WH2 + H⁺ + 2e⁻ channel in the electron ionization of gas-phase WH3 by B2GP-PLYP-D3(BJ)//ωB97X-D3(BJ) (remark: not checked against measurements) → thermochemical threshold energy at 0 K 16.44 eV
gas-phase reaction MoOCl4 + SiH3OH → Mo(OSiH3)(OH)Cl4, second reactant: a molecular model of a lone silanol, in its smallest model; surface modeled: silica by ωB97M-V//ωB97X-D3(BJ) (ωB97X-V for some structures) (remark: not checked against measurements) → activation enthalpy at 298 K (from separated reactants, singlet path) 104.5 kJ/mol
Nb7B6C3 (Cmmm), r2SCAN-optimized geometry with lattice parameters a < c < b by LAK → ballistic conductance per area (across the (001) plane) 0.337 ×10¹⁵ S/m², ballistic conductance per area (across the (100) plane) 0.348 ×10¹⁵ S/m², ballistic conductance per area (across the (010) plane) 0.172 ×10¹⁵ S/m², ballistic conductance per area (across the (110) plane) 0.347 ×10¹⁵ S/m², ballistic conductance per area (across the (101) plane) 0.335 ×10¹⁵ S/m², ballistic conductance per area (across the (011) plane) 0.336 ×10¹⁵ S/m²
AsH3 on beta-Si3N4 (0001) having 6.0 NH2/nm² plus 6.0 NH/nm², undissociated, 0.67 molecules/nm² by ωB97M-V//r2SCAN+rVV10 (remark: not checked against measurements) → adsorption energy (negative if bound) -0.27 eV
free-standing GeO2 in the rutile structure (P42/mnm, (001) slab, thickness = 9 cation layers), uncovered surfaces by r2SCAN+rVV10 (remark: not checked against measurements; the k-mesh can miss a band edge) → electron affinity (from the bulk band edge, mean of both faces) 4.65 eV
zinc-blende BAs, nitrogen interstitial (N_i), charge state +1, free-carrier scattering neglected, defect concentration 1 × 10²⁰ cm⁻³ by r2SCAN + T-matrix and Boltzmann transport (remark: this method missed its lab check on dopants that give free carriers; rough, as an atom is too loosely held to be harmonic) → reduction of the lattice thermal conductivity at 300 K 90 %, added thermal resistivity at 300 K 6.5 m K/kW
SiC (P63mc), (01-12) surface, 4H polytype, 16.5 Å slab, relaxed in the 1×1 cell, a cut that shares one atomic plane's atoms between the two sides, with C outermost on both sides, on one of the slab's two faces, for the Si atom 0.69 Å below the outermost atom by DFT (r2SCAN) (remark: may depend on the slab's thickness) → outward displacement from the bulk site 0.16 Å, lateral displacement from the bulk site 0.10 Å, Bader charge 2.79 e, shortest Si-C distance 1.831 Å, atomic magnetic moment 0.00 μB
indium phosphide InP, aluminum interstitial (Al_i) by r2SCAN+rVV10 → Bader charge of the Al atom (defect charge +3) 2.18 e, Bader charge of the Al atom (defect charge +2) 1.97 e, Bader charge of the Al atom (defect charge +1) 1.76 e
Nb(N(CH3)2)5 + SiH4 → Nb(N(CH3)2)4(SiH3) + HN(CH3)2 (silylation, gas phase) by ωB97X-D3(BJ) → reaction entropy at 298 K and 1 bar 50.8 J/(mol K), zero-point contribution to the reaction enthalpy 10.1 kJ/mol
non-crystalline Al2O3 with 7.2 surface OH groups per square nanometer, reaction O-H* + MoO2Cl2 → O-MoO2Cl* + HCl at a full inhibitor layer of aniline (bound by aniline + OH* → C6H6N* + H2O; 4.5 per nm²), less one molecule per cell,, in-plane cell area 1.11 nm² by r2SCAN+rVV10 (remark: not checked against measurements; from a constrained structure, not a true saddle; one patch of a glass that a learned potential made; the slab has a lower form) → transition-state energy (relative to the separated reactants) 0.00 eV, activation barrier (from the adsorbed state) 0.62 eV
on Ru(0001), the step Ru(cyclo-CCH2CH2CHCHCH2CH2CH)(CO)3(a) → Ru(CO)3(a) + cyclo-CCH2CH2CHCHCH2CH2CH(a) by RPBE//rev-vdW-DF2 (remark: a ligand is bound by another atom than usual; the saddle is mainly another motion than the bond's breaking) → activation barrier from the adsorbed reactant 0.05 eV
bare Co(0001), surface Co atom (bonded to 9 Co, and to Cl of the adsorbate; 0.1 Å above the adsorbate-free surface's top heavy atom; one of 5 alike) beside the adsorbed product of the step MoO2Cl* → MoO2* + Cl* (earlier: MoO2Cl2 dissociates at its bond to Cl), coverage 1.19 per nm² by RPBE ΔSCF on r2SCAN+rVV10 geometries (remark: its lab check passed, but had no case like this; its calibration, in a metal, may not carry over; the product may have lower forms; about the mean of a spin-split line) → core-level Co 2p3/2 binding energy (from the Fermi level, calibrated to one measured line) 778.11 eV
amorphous InGaZnO_x (In/Ga/Zn molar ratio 1/4/1), O atom (bonded to 4 Ga; 3.57 Å from the defect) at interstitial H (charge -1; as a hydroxyl; nearest metals Ga at 2.4 Å, Ga at 2.4 Å, Ga at 2.4 Å, Ga at 2.5 Å and Ga at 2.8 Å) by DFT (r2SCAN) (remark: such values missed their lab check; a learned potential made the glass; it may ionize in a larger cell; metals trap two of the electrons, and in HSE06 such forms are almost never as stable as charge +1) → quadrupole coupling C_Q of ¹⁷O 3.63 MHz, field-gradient asymmetry η 0.46
MoF6 on the (100)-(2×1) face of diamond with one H per dimer atom, undissociated, 0.99 molecules/nm² by r2SCAN+rVV10 (remark: the gap nearly closes, so it's sensitive to the cell and method) → net Bader charge on the adsorbate -0.36 e, vacuum level shift on adsorption 1.57 eV, magnitude of the adsorbate's Hirshfeld spin moment 0.35 μB
B-Nb2O5, carbon replacing niobium (CNb) by hybrid DFT (HSE06) (remark: not checked against measurements) → highest stable charge 3 e, lowest stable charge -1 e
gaseous SiMe(SH), name: methyl(sulfanyl)silicon by B2GP-PLYP-D3(BJ)//ωB97X-D3(BJ) (remark: not checked against measurements) → vertical ionization energy 8.54 eV, adiabatic ionization energy 8.12 eV, vertical electron affinity 0.28 eV, adiabatic electron affinity 0.52 eV, anion vertical detachment energy 0.62 eV
CH3CH2CHC(ads) → CH3CHCHC(ads) + H(ads) on the Ir(111) surface by RPBE//rev-vdW-DF2 (remark: not checked against measurements) → reaction energy (each species adsorbed separately) 0.26 eV
[Ru(HO2)2(OH)2(H2O)2] species in an aqueous medium, octahedral, triplet, ligand bound by 2 O, protonated at O ×2; ligand, in any protonation state: peroxide by ωB97M-V/SMD//B3LYP-D4 with no outer waters → HOMO energy -9.540 eV, LUMO energy (may be a diffuse state) -0.853 eV, continuum solvation energy -184.7 kJ/mol, dipole moment 11.70 D
RuAl (Pm-3m), free-standing 0.21 nm thick (110) film, 1 atomic layer, 300 K, current along [001] by RPBE on rescaled r2SCAN geometries (remark: not checked against measurements) → ballistic conductance per width 3.43 G₀/nm, ballistic conductance per cross-sectional area 1.24 ×10¹⁵ S/m², ratio to the bulk's ballistic conductance per area 1.00, ratio to the bulk's conductivity (at the same constant relaxation time) 0.801, share of the ballistic conductance in the majority spin channel 32 %
a free-standing (001) film of 4 cation layers cut from brookite (Pbca) TiO2, indexed on a 9.2 × 5.4 × 5.1 Å cell, bare by one-shot HSE06 on r2SCAN+rVV10 orbitals and geometries (remark: not checked against measurements; one-shot gaps come out too wide in this compound; the k-mesh can miss a band edge) → electron affinity (mean of both faces) 3.76 eV, calculated band gap (counting any surface states) 4.19 eV
amorphous In-Zn oxide (In:Zn = 5:1), O atom (bonded to 3 In; 3.19 Å from the defect) at an O vacancy (charge +2; the missing O was bonded to 4 In; nearest metals In at 2.3 Å, In at 2.5 Å, In at 2.6 Å, In at 2.7 Å and Zn at 3.2 Å) by DFT (r2SCAN) (remark: such values missed their lab check; a learned potential made the glass) → quadrupole coupling C_Q of ¹⁷O 6.21 MHz, field-gradient asymmetry η 0.62
a-SiO2, surface OH number density = 4.1 per nm², etch step (*O)2Si(OH)2 + HF(g) → (*O)SiF(OH)2 + *OH (HF breaking the Si-O back bond), site with one Si atom initially bonded to four O atoms (1.60, 1.63, 1.64, 1.64 Å), 1.45 nm² surface cell by ωB97M-V//r2SCAN+rVV10 with a CCSD(T) cluster correction (remark: not checked against measurements; one patch of a glass that a learned potential made; one site of one small amorphous model; the surface is metastable, as it has a lower form) → adsorption energy before reaction (negative if bound) -0.61 eV
bare NiAl (110) substrate, Cl atom (bonded to W, and to Al of the surface; one of 4 alike) of intact adsorbed WCl5, coverage = 1.08/nm2 by r2SCAN on r2SCAN+rVV10 geometries → Bader charge of Cl (ground state) -0.71 e
clean (100) surface of TiN, MoCl5 adsorbed on a full inhibitor layer of acetic acid (bound by AcOH → C2H3O2* + ½ H2; 5.6 per nm²), less one molecule per cell,, 1.78 nm² slab cell, gas phase at 10 Pa by transition-state theory on r2SCAN+rVV10 (remark: not checked against measurements; with estimated vibrations) → log10 of the equilibrium fractional coverage by the intact molecule, ignoring reactions (400 °C) 0.0
gas-phase reaction Si(CH3)3(N(CH3)2) → Si(CH3)3(NCH3) + CH3 by optB88-vdW//PBE0-D3(BJ) → reaction enthalpy at 298 K 334.7 kJ/mol
aqueous-phase cathodic half-reaction [Mo(OH)3(H2O)3]⁺ + H⁺ + e⁻ → [Mo(OH)2(H2O)4]⁺ by ωB97M-V/SMD//B3LYP-D4 with no outer waters (remark: this method missed its lab check; the method's mean absolute error on like measurements is 0.49 V) → standard reduction potential vs SHE -0.06 V
amorphous In-Zn oxide (In:Zn = 1:1), O atom (bonded to 3 In and 1 Zn; 2.61 Å from the defect) at an O vacancy holding one H (charge +1; as H on metal; the missing O was bonded to 4 In; nearest metals In at 2.1 Å, In at 2.2 Å, In at 2.8 Å, Zn at 3.2 Å and In at 3.2 Å) by DFT (r2SCAN) (remark: such values missed their lab check; a learned potential made the glass; includes a lasting rearrangement of the glass) → quadrupole coupling C_Q of ¹⁷O 3.28 MHz, field-gradient asymmetry η 0.39
an O vacancy with added F near the interface of amorphous SiO2 on amorphous InGaZnO4 (model 2), 1.2 Å into the amorphous InGaZnO4 from interface 1 by DFT (r2SCAN) (remark: one site in one model; the defect moves or rebonds away from this site; a nearby site is lower; a lower structure may be missing; not checked against measurements) → binding energy (positive if bound) relative to interstitial F 7.0 Å into the amorphous InGaZnO4 (Fermi level at the VBM of amorphous InGaZnO4) 1.78 eV, binding energy (positive if bound) relative to interstitial F 7.0 Å into the amorphous InGaZnO4 (Fermi level at mid-gap of amorphous InGaZnO4) 2.32 eV, binding energy (positive if bound) relative to interstitial F 7.0 Å into the amorphous InGaZnO4 (Fermi level at the CBM of amorphous InGaZnO4) 2.32 eV
reaction N2* → 2 N* on Al-terminated θ-CuAl2(001) by RPBE//rev-vdW-DF2 (remark: the surface itself rearranges; the reactant is unbound in this method, so this means little) → activation barrier from the adsorbed reactant 0.78 eV
an As dangling bond (backed by one Al, one Ga and one In) near the interface of Al2O3 on As-terminated In0.5Ga0.5As(001), 1.0 Å into the In0.5Ga0.5As from interface 2, the lower As-terminated (001) face of In0.5Ga0.5As against Al2O3, total charge 0, reaction: As-H + H2O → As-OH + H2 by HISS (remark: one path at one site in one model; an end point may not be fully relaxed; more than one step, with one saddle converged; the path dips below its start; not checked against measurements) → forward barrier 1.28 eV
(21-31) twin boundary in AlB2-type TiB2 by RPBE (remark: not checked against measurements) → work of separation 4.52 J/m²
wurtzite-structure AlN with 25% of its cation sites occupied by Gd, cell and ions relaxed to zero stress, single Al36Gd12N48 SQS cell by r2SCAN+rVV10 (remark: this method missed its lab check) → electromechanical coupling kt² 8.7 %